formula, symmetry, case, functional, remark, result
Pt, Fm-3m, "free-standing (111) nanofilm (thickness 0.45 nm), 2 monolayers", RPBE on rescaled PBEsol geometries, this method missed its lab check on elements' work functions, work function Φ 5.48 eV
an adlayer of atomic I on Si-terminated CoSi2(111), -, 1.12 nm² cell, rev-vdW-DF2, -, work function at a coverage of 3.6 per nm² 4.63 eV; layer-averaged Bader charge of the adsorbates at a surface density of 3.6 nm⁻² -0.27 e; work function at a coverage of 4.5 per nm² 4.51 eV; layer-averaged Bader charge of the adsorbates at a surface density of 4.5 nm⁻² -0.27 e; work function at a coverage of 5.4 per nm² 4.39 eV; layer-averaged Bader charge of the adsorbates at a surface density of 5.4 nm⁻² -0.27 e
TiAl, P4/mmm, "freestanding nanowire (growth direction [001], diameter 0.95 nm), indices of the four-atom cell, 18 atoms per repeat, as Al9Ti9", RPBE on rescaled r²SCAN geometries, this method missed its lab check on elements' work functions, work function Φ 3.69 eV
W, Im-3m, "freestanding nanowire (growth direction [111], diameter 1.19 nm), 19-atom repeat unit", RPBE on rescaled r²SCAN geometries, this method missed its lab check on elements' work functions, work function Φ 4.43 eV
CH3C on Mo(110), -, 1.12 nm² surface supercell, rev-vdW-DF2, -, work function at a coverage of 0.9 per nm² 4.63 eV; layer-averaged Bader charge of the adsorbates at a surface density of 0.9 nm⁻² -0.87 e; work function at a coverage of 1.8 per nm² 4.44 eV; layer-averaged Bader charge of the adsorbates at a surface density of 1.8 nm⁻² -0.87 e; work function at a coverage of 3.6 per nm² 4.16 eV; layer-averaged Bader charge of the adsorbates at a surface density of 3.6 nm⁻² -0.89 e
CH3C on Ru(0001), -, 1.02 nm² surface supercell, rev-vdW-DF2, "a forced packing, past saturation", work function at a coverage of 12.8 per nm² 3.19 eV; layer-averaged Bader charge of the adsorbates at a surface density of 12.8 nm⁻² -0.37 e
Mo3Si, Pm-3n, "freestanding nanowire (growth direction [100], diameter 0.55 nm), 8-atom Mo6Si2 repeat unit", RPBE on rescaled r²SCAN geometries, this method missed its lab check on elements' work functions, work function Φ 4.10 eV
an adlayer of atomic Si on Si-terminated NiSi2(111), -, 1.15 nm² cell, rev-vdW-DF2, at best metastable in rev-vdW-DF2, work function at a coverage of 16.5 per nm² 4.76 eV; layer-averaged Bader charge of the adsorbates at a surface density of 16.5 nm⁻² 0.04 e
"aluminum (111) surface, bare before adsorption, with 3.6 × 10¹⁴ I atoms/cm² adsorbed", -, surface unit cell of 0.83 nm², RPBE//r²SCAN+rVV10, r2SCAN+rVV10 missed its lab check on level shifts, Φ 4.49 eV; work function change upon surface modification 0.47 eV
O/RhAl(110) adlayer system with atomic O on the mixed Al/Rh termination, -, 1.01 nm² surface supercell, rev-vdW-DF2, "the surface itself rearranges; at best metastable in rev-vdW-DF2; lies above a mixture of thinner and denser layers in rev-vdW-DF2; may be far too high, as forms that rebuild the surface were set aside", work function at a coverage of 13.8 per nm² 5.75 eV; layer-averaged Bader charge of the adsorbates at a surface density of 13.8 nm⁻² -1.38 e
Cu, Fm-3m, "free-standing (111) nanofilm (thickness 0.62 nm), 3 atomic layers thick, top surface covered by an ordered chlorine overlayer at 9 atoms nm⁻²", RPBE on rescaled r²SCAN geometries, this method missed its lab check on elements' work functions, mean work function φ (upper and lower surfaces) 4.96 eV
pseudomorphic Ta/Mg(0001), -, 2 atomic layers, r²SCAN+rVV10, -, "WF 4.53 eV; shortest distance between the first layer and substrate Mg atoms 3.05 Å; abs(μ_spin) per atom (Hirshfeld, top layer) 0.75 μ_B; εd − EF (top layer) 1.20 eV"
adlayer of MeCp on Si-terminated ZrSi2(021) (axes c < a < b), -, 1.53 nm² surface supercell, rev-vdW-DF2, -, work function at a coverage of 2.6 per nm² 3.61 eV; layer-averaged Bader charge of the adsorbates at a surface density of 2.6 nm⁻² -0.65 e; work function at a coverage of 3.3 per nm² 3.43 eV; layer-averaged Bader charge of the adsorbates at a surface density of 3.3 nm⁻² -0.66 e; work function at a coverage of 3.9 per nm² 3.61 eV; layer-averaged Bader charge of the adsorbates at a surface density of 3.9 nm⁻² -0.64 e
adlayer of acac on the Ni/Si-terminated NiSi(111) surface, -, "1.54 nm² cell, acac: acetylacetonate", rev-vdW-DF2, -, work function at a coverage of 2.6 per nm² 3.74 eV; layer-averaged Bader charge of the adsorbates at a surface density of 2.6 nm⁻² -2.09 e
TiSi, Pnma, "free-standing (001) nanofilm (thickness 1.25 nm), 20 atomic planes, top and bottom Si/Ti-terminated and truncated 1.13 Å above the next Si/Ti plane", RPBE on rescaled r²SCAN geometries, this method missed its lab check on elements' work functions, work function Φ 3.78 eV
CoSi, P213, "free-standing (111) nanofilm (thickness 0.76 nm), asymmetric slab of 12 atomic layers, Co-terminated top surface cut 0.71 Å above the next Si layer", PBEsol on rescaled r²SCAN geometries, this method missed its lab check on elements' work functions, mean work function φ (upper and lower surfaces) 4.91 eV